DFT results

With PET-OMAD-S (machine-learned potential), we obtain for Si₃GeSn₂ (#44) (+1.6% uniaxial strain along [001]) an atomic volume of 24.8 Å³ per atom.